First-principles data

amorphous Si3N4 with 4.3×10¹⁴ cm⁻² NH2 and 4.3×10¹⁴ cm⁻² NH, reaction N-H* + SiH2I2 → N-SiH2I* + HI, 1.16 nm² cell | ωB97M-V//r2SCAN+rVV10 with a CCSD(T) cluster correction (remark: r2SCAN+rVV10 missed its lab check on barriers; its edge-sharing tetrahedra may be unusually reactive; one patch of a glass that a learned potential made; the slab has a lower form) | TS energy relative to separated reactants: -0.59 eV
methylated a-SiO2 representing SiOCH, with surface densities of 2.8 nm⁻² for Si-CH3 and 1.4 nm⁻² for OH, reaction [C4H10O3Si]H* + Ru(EtCp)2 → [C4H10O3Si]Ru(EtCp)* + EtCpH (Ru(EtCp)2 = bis(ethylcyclopentadienyl)ruthenium) at a full inhibitor layer of butyltrihydroxysilane (bound by Si(nBu)(OH)3 → SiC4H11O3* + H*; 2.8 per nm²), less one molecule per cell,, 1.45 nm² cell | HSE06-D3(BJ)//r2SCAN+rVV10 (remark: not checked against measurements; an unconfirmed saddle; one patch of a glass that a learned potential made; the slab may have a lower form) | TS energy relative to separated reactants: 1.18 eV | reaction barrier from the adsorbed state: 2.14 eV
H-free amorphous silicon oxycarbide with 9 at.% C (Si42C10O64 model), reaction Si-O + H2O → Si-OH + H-O of one molecule with one Si-O bond, at one 1.67 Å bond picked for a low transition state, with the attacked Si bonded to 4 O, and the leaving O to 2 Si at an angle of 133° to the bond | r2SCAN on r2SCAN+rVV10 geometries (remark: barely checked against measurements; the glass is a bond-switching model; probably about 0.2 eV too low, to judge by coupled cluster on molecules) | transition state energy ETS (referenced to the free gas and pristine glass): -0.01 eV
bare Ru(0001), reaction [C2H5O]* + HfI4 → I* + [C2H5O]HfI3 at a full inhibitor layer of ethanol (bound by EtOH → C2H5O* + ½ H2; 5.7 per nm²), less one molecule per cell,, 1.57 nm² cell | rev-vdW-DF2//r2SCAN+rVV10 (remark: not checked against measurements; a lower path may exist; from a constrained structure, not a true saddle; the top may be a constrained point on the way into the layer) | TS energy relative to separated reactants: -0.04 eV
clean W(110) surface, reaction HfCp(NMe2)3 → C11H22HfN3* + H* (by C-H scission; HfCp(NMe2)3 = (cyclopentadienyl)tris(dimethylamido)hafnium) at a full inhibitor layer of butylphosphonic acid (bound by BuPO3H2 → PC4H10O3* + ½ H2; 5.4 per nm²), 1.48 nm² cell | optB88-vdW//r2SCAN+rVV10 (remark: not checked against measurements; a surface atom is drawn up, over an unknown barrier; from a constrained structure, not a true saddle) | TS energy relative to separated reactants: 9.11 eV | reaction barrier from the adsorbed state: 10.01 eV | ΔE‡ shift of the TS level by the inhibitor (inhibited − uninhibited, best site on each): 11.63 eV
amorphous organosilica (SiCOH) with a quarter of its siloxane linkages replaced by Si-CH2-Si (represented by Si32C16O48H32), reaction Si-O + HF → Si-F + H-O of one molecule with one Si-O bond, mean over 3 typical bonds | PBE0-D3(BJ) on r2SCAN+rVV10 geometries (remark: barely checked against measurements; the glass is a bond-switching model; probably about 0.2 eV too low, to judge by coupled cluster on molecules) | transition state energy ETS (referenced to the free gas and pristine glass): 1.15 eV | transition-state energy above the molecule's lowest state beside the bond: 1.56 eV
bare TiN(100) slab, reaction [C5H7O2]* + Zr(NMe2)4 → NMe2* + [C5H7O2]Zr(NMe2)3* (Zr(NMe2)4 = tetrakis(dimethylamido)zirconium) at a full inhibitor layer of acetylacetone (enol) (bound by Hacac → C5H7O2* + ½ H2; 3.4 per nm²), less one molecule per cell,, 1.78 nm² cell | optB88-vdW//r2SCAN+rVV10 (remark: not checked against measurements) | TS energy relative to separated reactants: 0.67 eV | reaction barrier from the adsorbed state: 1.56 eV
amorphous HfO2 film surface with an areal OH density of 6.7/nm², reaction O-[C5H13O2Si]* + MoO2Cl2 → O-MoO2Cl* + [C5H13O2Si]Cl* at a full inhibitor layer of trimethoxy(propyl)silane (bound by Si(nPr)(OMe)3 + H* → SiC5H13O2* + CH4O; 2.5 per nm²), less one molecule per cell,, 1.19 nm² cell | ωB97M-V//r2SCAN+rVV10 (remark: not checked against measurements; one patch of a glass that a learned potential made) | TS energy relative to separated reactants: -0.06 eV | reaction barrier from the adsorbed state: 1.46 eV | reaction energy from the separated reactants to the adsorbed products: -1.00 eV
amorphous InGaZnO4 with 6.9 OH per nm², reaction [C4H9S]* + HfCl4 → Cl* + [C4H9S]HfCl3 at a full inhibitor layer of butanethiol (bound by BuSH + OH* → C4H9S* + H2O; 5.2 per nm²), less one molecule per cell,, 1.16 nm² cell | r2SCAN+rVV10 (remark: not checked against measurements; from a constrained structure, not a true saddle; one patch of a glass that a learned potential made; the products lie above the transition state; the slab has a lower form; the top may be a constrained point on the way into the layer) | TS energy relative to separated reactants: -0.29 eV
clean Cu(111) surface, reaction [C5H7O2]* + Ta(NMe2)5 → NMe2* + [C5H7O2]Ta(NMe2)4* (Ta(NMe2)5 = pentakis(dimethylamido)tantalum) at a full inhibitor layer of acetylacetone (enol) (bound by Hacac → C5H7O2* + ½ H2; 2.7 per nm²), less one molecule per cell,, 1.48 nm² cell | optB88-vdW//r2SCAN+rVV10 (remark: not checked against measurements; from a constrained structure, not a true saddle) | TS energy relative to separated reactants: -0.41 eV | reaction barrier from the adsorbed state: 0.79 eV
clean a-Al2O3 surface, reaction Hf(NMe2)4 → Hf(NMe2)3* + NMe2* (Hf(NMe2)4 = tetrakis(dimethylamido)hafnium) at a full inhibitor layer of (dimethylamino)trimethylsilane (bound by SiMe3(NMe2) → SiC4H12N* + CH3*; 0.9 per nm²), 1.11 nm² cell | HSE06-D3(BJ)//r2SCAN+rVV10 (remark: not checked against measurements; an unconfirmed saddle; one patch of a glass that a learned potential made) | TS energy relative to separated reactants: 0.17 eV | reaction barrier from the adsorbed state: 1.47 eV
clean Co(0001) surface, reaction [C5H7O2]* + MoCl5 → Cl* + [C5H7O2]MoCl4* at a full inhibitor layer of acetylacetone (enol) (bound by Hacac → C5H7O2* + ½ H2; 2.7 per nm²), 1.47 nm² cell | rev-vdW-DF2//r2SCAN+rVV10 (remark: not checked against measurements; from a constrained structure, not a true saddle; the top may be a constrained point on the way into the layer) | TS energy relative to separated reactants: 0.37 eV
SiN:H (amorphous, H content 20 at.%, model Si44N62H26), reaction Si-N + H2 → Si-H + H-N of one molecule with one Si-N bond, at one 1.8 Å bond picked as typical, with the attacked Si bonded to 4 N, and the leaving N to 3 Si at angles of 113° and 140° to the bond | r2SCAN on r2SCAN+rVV10 geometries (remark: barely checked against measurements; the glass is a bond-switching model; probably about 0.2 eV too low, to judge by coupled cluster on molecules) | transition state energy ETS (referenced to the free gas and pristine glass): 2.57 eV | transition-state energy above the molecule's lowest state beside the bond: 2.39 eV
amorphous TiO2 film surface with an areal OH density of 4.1/nm², reaction O-H* + MoO2Cl2 → O-MoO2Cl* + HCl at a full inhibitor layer of trimethoxy(propyl)silane (bound by Si(nPr)(OMe)3 + H* → SiC5H13O2* + CH4O; 2.0 per nm²), 1.46 nm² cell | ωB97M-V//r2SCAN+rVV10 (remark: not checked against measurements; from a constrained structure, not a true saddle; one patch of a glass that a learned potential made; the products lie above the transition state) | TS energy relative to separated reactants: -0.56 eV | ΔE‡ shift of the TS level by the inhibitor (inhibited − uninhibited, best site on each): 0.22 eV
bare Mo(110), reaction [CHO2]* + Mo(CO)6 → [CHO2]Mo(CO)5* + CO at a full inhibitor layer of HCOOH (bound by HCOOH → CHO2* + ½ H2; 7.2 per nm²), less one molecule per cell,, 1.54 nm² cell | rev-vdW-DF2//r2SCAN+rVV10 (remark: not checked against measurements) | TS energy relative to separated reactants: 1.03 eV | reaction barrier from the adsorbed state: 1.69 eV | reaction energy from the separated reactants to the adsorbed products: -0.50 eV | overall energy change of reaction from isolated reactants to isolated products: 1.12 eV